GGA-PBEsol gives an interstitial Ni atom (Ni_i) in zinc blende aluminum phosphide (electrically neutral) a Ni–P distance to the 4 nearest P neighbors of 2.38 angstrom, a radial force constant kr between Ni and each of its 4 nearest P neighbours of 2.0 eV/Å², a Ni–Al distance to the 6 nearest Al neighbors of 2.74 angstrom and a radial force constant kr between Ni and each of its 6 nearest Al neighbours of 0.3 eV/Å².